Computed values

Calculations on a Si dangling bond (backed by two Si and one Ge, a centre of the Pb family) near the interface of SiO2 on Si0.5Ge0.5(001) pseudomorphic to Si (0.9 Å into the Si0.5Ge0.5 from interface 1, total charge 0, reaction: Si-Cl + H2O → Si-OH + HCl) with HISS (remark: one path at one site in one model; not checked against measurements) yield an energy of the initial state relative to the neutral passivated site alone and H2O in the gas of 0.28 eV, an energy of the transition state relative to the neutral passivated site alone and H2O in the gas of 0.99 eV and an energy of the final state relative to the neutral passivated site alone and H2O in the gas of 0.72 eV.
With r2SCAN ΔSCF on r2SCAN+rVV10 geometries, we obtain for a C atom (bonded to N and 3 C) of intact adsorbed Ta(NtBu)(NEt2)3 on bare Ir(111) slab (at a coverage of 0.63/nm²) (remark: not checked against measurements) a core-level C 1s binding-energy shift (relative to C bonded to N and 3 C in gaseous Ta(NtBu)(NEt2)3, after adding the adsorbate-free surface's work function) of 0.53 eV, an initial-state part of the C 1s shift (relative to C bonded to N and 3 C in gaseous Ta(NtBu)(NEt2)3, after adding the adsorbate-free surface's work function) of 2.35 eV and a final-state (screening) part of the C 1s shift (relative to C bonded to N and 3 C in gaseous Ta(NtBu)(NEt2)3, after adding the adsorbate-free surface's work function) of -1.82 eV.
Calculations on HBr-induced splitting of Al(OH)2(H2O)-PH2 (AlP model cluster) at its Al–P bond under aqueous conditions (extra explicit H2O: 3, etchant: 1 mol/L, preassociated, pathway: metal binds incoming ligand first) with ωB97M-V/SMD//B3LYP-D4 (remark: this method missed its lab check; includes the metal's uptake of water; the metal may hold too few waters) yield a Gibbs energy of the reactant complex relative to the separated reactants (25 °C) of -20.0 kJ/mol, a Gibbs energy of the first transition state relative to the separated reactants (H transfer, 25 °C) of 20.7 kJ/mol, a Gibbs energy of the first intermediate relative to the separated reactants (with the bond whole and no new group other than water on the metal, 25 °C) of -84.3 kJ/mol, a Gibbs energy of the second transition state relative to the separated reactants (Al-Br forms, 25 °C) of -43.6 kJ/mol, a Gibbs energy of the second intermediate relative to the separated reactants (with the bond whole and a new group other than water on the metal, 25 °C) of -57.7 kJ/mol and a Gibbs energy of the product complex relative to the separated reactants (25 °C) of -86.4 kJ/mol.
With r2SCAN+rVV10, we obtain for the band of the C-H stretch of CH bonded to two C and Ru (the higher in wavenumber of 2 such; 5 modes per cell) at the reacting site after the step RuCp2 → Ru(C5H5)* + C5H5* on bare Ru(0001) (1.0 nm² cell) (remark: not checked against measurements; the product may have lower forms) an infrared intensity (per cell, field normal to the surface) of 2.0 km/mol.
Calculations on Ti(CH3)Cl(ads) on Al3Ti(110) (Al-term., 5.7 Al(CH3)/nm² preadsorbed) (supercell area of 1.4 nm²) with RPBE//rev-vdW-DF2 (remark: the same calculation in rev-vdW-DF2 missed its lab check on clean surfaces; the layer has a lower arrangement that the search missed; the search may have missed a lower arrangement of the layer) yield a formation energy (against Ti(s), CH4(g), HCl(g) and H2(g)) of -0.41 eV and a change in adsorption energy from the clean surface (positive if weaker) of 0.56 eV.
Calculations on the Si-H pair (Si_Ge–H_i) in alpha-Ge (most stable geometry for each charge state) with HSE06 hybrid DFT yield a transition level above valence band (+1/-1) of 0.29 eV, a pressure coefficient of the transition level's height above the valence band (+1/-1) of -28 meV/GPa and a pressure coefficient of the transition level's depth below the conduction band (+1/-1) of 79 meV/GPa.
Calculations on the reaction O-H* + O-TaCl4* → (O)2TaCl3* + HCl (later ligand exchange; following O-H* + TaCl5 → O-TaCl4* + HCl; the grafted Ta is bonded to one O and one OH of the surface) on InGaZnO4 (amorphous, OH coverage 6.9 nm⁻²) (cell area 1.16 nm²) with HSE06-D3(BJ)//r2SCAN+rVV10 (remark: one patch of a glass that a learned potential made) yield a lowest unoccupied level of the slab (after the step, with any gaseous product gone, relative to vacuum) of -4.48 eV.
Calculations on the band of the O-H stretch of OH bonded to Si (one mode per cell) at the reacting site before the step Hf-O-H* + ZrCl4 → Hf-O-ZrCl3* + HCl (earlier: HfCl4 binds at O-H and loses Cl as HCl, then H2O replaces the grafted group's Cl with OH, releasing HCl (three times)) on α-cristobalite SiO2(101) slab bearing 4.9 single silanols (≡Si-OH) per square nanometer of surface (1.6 nm² surface cell) with r2SCAN+rVV10 (remark: such values missed their lab check in r2SCAN+rVV10) yield a harmonic wavenumber of 3795 cm-1, an anharmonic wavenumber (Morse estimate) of 3608 cm-1 and a harmonic wavenumber with D in place of H of 2763 cm-1.
Calculations on a freestanding (111)-oriented ZrO2 thin film 6 cation layers thick, cut from the ferroelectric orthorhombic Pca2_1 phase (Ps along c, 1 × (OH⁻ on the + face, H⁺ on the − face) adsorbed per cell of area 46 Å²) with r2SCAN on r2SCAN+rVV10 geometries (remark: not checked against measurements) yield a surface energy (mean of both faces, relative to the crystal and free H2O at 0 K) of 0.96 J/m², an energy relative to the bulk monoclinic (P21/c) phase and free H2O at 0 K of 279.4 meV per cation, an energy of the crystal that it was cut from relative to the bulk monoclinic (P21/c) phase of 50.0 meV per cation and an energy change from the bare film (per pair of charges put on the faces, taking up H2O, negative if favorable) of -2.350 eV.
With HSE06 hybrid DFT, we obtain for a near-interfacial C DB (three back bonds to Si) with added H in model 4 of a stack of SiO2 on {0001}-oriented 4H-SiC (0.9 Å deep in 4H-SiC, interface 2, C-face (000-1) 4H-SiC/SiO2) (remark: one site in one model; a lower structure may be missing; this method missed its lab check) a passivation reaction energy (negative if exothermic) exchanging atoms with H2 molecules (Fermi level at mid-gap of 4H-SiC) of -2.11 eV.
With r2SCAN+rVV10, we obtain for the band of the antisymmetric deformation of CH3 bonded to N (the higher in wavenumber of 2 such; 2 modes per cell) at the reacting site after the step SiMe3(NMe2) → SiMe3* + NMe2* on bare rhodium (111) substrate (1.0 nm² surface cell) (remark: such values missed their lab check in r2SCAN+rVV10; the product may have lower forms) a harmonic wavenumber (intensity-weighted mean) of 1472 cm-1 and a harmonic wavenumber with D in place of H of 1059 cm-1.
With HSE06 ΔSCF on r2SCAN geometries, we obtain for the Si-vacancy pair (Si_Ga–V_P) in zinc-blende GaP (charge 0, atom: P with 1 Si at 2.32 Å and 3 Ga at 2.36 to 2.38 Å, 2.3 Å from the defect) (remark: such values missed their lab check, which had only other elements; one k-point can split like atoms by about 0.3 eV) a core-level P 2p binding-energy shift (relative to the perfect crystal) of 0.06 eV.
With PBEsol on HSE06 geometries, we obtain for the Cd-S pair (Cd_Ga–S_N) in wurtzite GaN (charge +1, spin 1/2, about C1 symmetry, nucleus: Ga with 4 N at 1.93 to 1.95 Å, 1.95 Å from the atom with the most spin, the higher in isotropic coupling's size of 2 such) a quadrupole coupling eQVzz/h of ⁶⁹Ga of 6.02 MHz and a net spin on the atom (in its Voronoi cell) of -0.001 electrons.
Calculations on the first intermediate of Si–O bond scission in Si(OSiH3)F2-OSiH3 (SiO2 cluster model) by H3PO4 in water (6 further explicit waters, etchant at 1 mol/L, associative path; at this point: adduct) with B3LYP-D4/C-PCM yield a Si-O distance (bond to the leaving group) of 1.686 Å.
With r2SCAN meta-GGA, we obtain for an interstitial In atom in AlN2Ti (I41/amd, No. 141) (chemically ordered alloy) (remark: not checked against measurements; it pushes an atom of Ti off its site) a solution energy (against bulk In) of 12.82 eV.
Calculations on Co incorporated on the Ni sublattice in NiSi2 (Fm-3m, No. 225) with PBEsol on r2SCAN geometries (remark: not checked against measurements) yield a solution energy (against bulk Co and bulk Ni) of -0.72 eV.
Calculations on an F atom (in F3Si; bonded to Si; one of 3 alike) of reacted SiF4 (split into F3Si (on O) and F (on In)) on clean bixbyite In2O3(111) surface (at a coverage of 0.56/nm²) with HSE06 ΔSCF on r2SCAN+rVV10 geometries (remark: its lab check passed, but had no case like this; other products may be lower) yield a core-level F 1s binding energy (from the vacuum level of the adsorbate-free surface, calibrated to one measured line) of 692.18 eV.
Calculations on a V_O defect in the vicinity of the interface between HfO2 and the In-terminated (001) surface of InP (2.1 Å into the amorphous HfO2 from interface 1, the upper cation-terminated (001) face of InP against HfO2, at a site bonded to 3 Hf) with HSE06 hybrid DFT (remark: one site in one model; a metastable level; includes a wider rearrangement of the stack; the carrier is trapped on other atoms nearby; not converged with the cell's size; this method missed its lab check; includes rebonding) yield a vertical level above valence band of InP (charge 0 to +1) of 0.30 eV, a relaxation energy after the vertical transition (charge 0 to +1) of 0.39 eV and a mass-weighted displacement ΔQ between the charge states (+1/0) of 15.5 amu^½ Å.
Calculations on Pd incorporated on the Al sublattice in ordered Ga0.75Al0.25P (P-43m, No. 215) (chemically ordered alloy) with r2SCAN with HSE06 band edges (remark: a charge may not be stable) yield a highest stable charge of 2 e and a lowest stable charge of -3 e.
With r2SCAN+rVV10, we obtain for a metal-ferroelectric-metal stack of (001)-oriented Pca2_1 Hf0.5Zr0.5O2 and Nb(001) electrodes at zero bias (8 cation planes thick, ordered alloy, bcc Nb strained to fit the film, abrupt single-domain model, polarization counted from cubic fluorite, planes counted from the interface that the polarization points away from) (remark: not checked against measurements) a mean cation Bader charge in cation plane 7 of 2.66 e and a mean cation Bader charge in cation plane 8 of 2.15 e.
Calculations on Li on Zn's site next to N on Se's site in zinc-blende ZnSe (F-43m) (in its lowest form at each charge) with r2SCAN meta-GGA (remark: not checked against measurements) yield a relaxation volume (charge -1, Fermi level at the valence band top) of -23.6 Å³, a relaxation volume (charge -1, Fermi level at the conduction band bottom) of -34.1 Å³, a slope of the formation energy with tensile biaxial strain in the (001) plane (charge -1, Fermi level at the valence band top) of 79 meV/%, a slope of the formation energy with tensile strain under uniaxial stress along [110] (charge -1, Fermi level at the valence band top, minimum over orientations) of 37 meV/% and a slope of the formation energy with tensile strain under uniaxial stress along [110] (charge -1, Fermi level at the valence band top, maximum over orientations) of 43 meV/%.
Calculations on tetragonal (P42/nmc) Hf0.5Zr0.5O2 with Sc on 3.12% of the cation sites and F on 1.56% of the anion sites (stress-free, one quasi-random Zr16Hf15ScO63F cell) with DFT-LDA (remark: the same calculation in r2SCAN+rVV10 missed its lab check; functionals disagree widely) yield a mean static permittivity (at fixed strain) of 47.6, a lowest principal static permittivity (at fixed strain) of 19.4, a middle principal static permittivity (at fixed strain) of 58.8 and a highest principal static permittivity (at fixed strain) of 64.7.
Calculations on a Zn atom (bonded to 4 O; 3.42 Å from the defect) at an O vacancy (charge +2; the missing O was bonded to 4 Zn; nearest metals Zn at 1.9 Å, Zn at 2.0 Å, Zn at 2.1 Å, Zn at 2.9 Å and Zn at 3.3 Å) in amorphous In-Zn-O with In:Zn = 1:5 with r2SCAN meta-GGA (remark: such values missed their lab check; a learned potential made the glass) yield a quadrupole coupling C_Q of ⁶⁷Zn of 12.3 MHz and a field-gradient asymmetry η of 0.13.
Calculations on the C-C pair (C_Si–C_Si) in beta-N4Si3 (P63/m, No. 176) (μ_tot(q = +1) = 1 μB, μ_tot(q = 0) = 0 μB, q = +1 in a metastable atomic configuration) with r2SCAN meta-GGA (remark: the pair isn't bound at some charges; this method missed its lab check) yield a transition level above valence band (+1/0) of 0.14 eV and a transition level below conduction band (+1/0) of 4.85 eV.
With DD-r2SCAN, we obtain for the Sn-H pair (Sn_C–H_i) in diamond (C) (most stable geometry for each charge state) (remark: the pair may not be bound) a transition level above valence band (+1/0) of 2.85 eV, a pressure coefficient of the transition level's height above the valence band (+1/0) of 16 meV/GPa and a pressure coefficient of the transition level's depth below the conduction band (+1/0) of -10 meV/GPa.
With r2SCAN meta-GGA, we obtain for a Zn atom (bonded to 4 O; 3.92 Å from the defect) at an O vacancy holding two H (charge 0; as two H on metals; the missing O was bonded to 2 In and 1 Zn; nearest metals Zn at 1.8 Å, In at 1.9 Å, In at 2.4 Å, In at 3.1 Å and Zn at 3.6 Å) in amorphous In-Zn-O with In:Zn = 1:2 (remark: not checked against measurements; a learned potential made the glass; with the core hole its sign may differ) an initial-state Zn 1s binding-energy shift (relative to its element's mean in the defect-free film) of 0.55 eV and an initial-state Zn 1s binding-energy shift (relative to the same atom without the defect) of 0.43 eV.
Calculations on oxygen vacancy (V_O) in amorphous tin zinc oxide with Sn:Zn = 2:1 (per-site values, averaged) with DD-PBE0 (remark: a learned potential made the glass; not checked against measurements) yield a lowest single-hop barrier (charge +2, the vacancy moves) of 0.72 eV.
Calculations on a Ge atom (bonded to 4 Si at 2.41 to 2.70 Å; 2.1 Å from the defect's centre; 6.6 Å into the Si0.75Ge0.25 from the interface) at a Ge vacancy (charge -2; 7.7 Å into the Si0.75Ge0.25 from the interface) in a stack of SiO2/strained-Si0.75Ge0.25(001) (in-plane lattice constant of Si) with r2SCAN ΔSCF on HSE06 geometries (remark: atoms' shifts narrowly missed their lab check; one small model of the interface; the alloy is an ordered stand-in) yield a core-level Ge 2p binding-energy shift (relative to the mean line inside the Si0.75Ge0.25 without the defect) of -1.01 eV.
Calculations on Se-site As in free-standing GaSe single layer with HSE06 hybrid DFT (remark: a charge is only barely stable) yield a most stable charge with Fermi level in mid gap of -1 e, a highest stable charge of 1 e and a lowest stable charge of -1 e.
Calculations on Al on Hf's site next to S on O's site in monoclinic HfO2 (P21/c) (charge 0, spin 1/2, on the O site with 3 Hf at a mean 2.08 Å, about C1 symmetry, nucleus: Hf with 7 O at 2.04 to 2.27 Å, 3.53 Å from the atom with the most spin) with HSE06 hybrid DFT (remark: this charge is never the stable one; the isotropic part lacks core polarization) yield an isotropic ¹⁷⁷Hf hyperfine coupling a of -8.98 MHz and an axial ¹⁷⁷Hf hyperfine coupling b (A∥ = a + 2b) of 0.43 MHz.
Calculations on a 4-atom Ni cluster on θ-TaN(0001) with a full layer of NH in the sites of the next N (putative global minimum, unreacted with the surface) with RPBE (remark: the same calculation in r2SCAN+rVV10 missed its lab check; rests on an intact structure that is metastable against reacting with the surface; an idealized termination) yield an energy to detach one atom as an isolated adatom of 0.05 eV.
With a mean-field microkinetic model on r2SCAN+rVV10//rev-vdW-DF2 (worse than guessing on published processes), we obtain for thermal ALD of Ni on Ni(111) from Ni(CH2CHCH2)Cp, then CH3CH2I, then H2 (doses: 10 Pa for 2 s then 100 Pa for 10 s then 100 Pa for 10 s, with 5 s purges) (remark: this model missed its lab check; the model has no sink for the precursor's carbon, so any that stays limits growth) a lowest temperature of the ALD window (scanned from 50 to 400 °C) of 250 °C.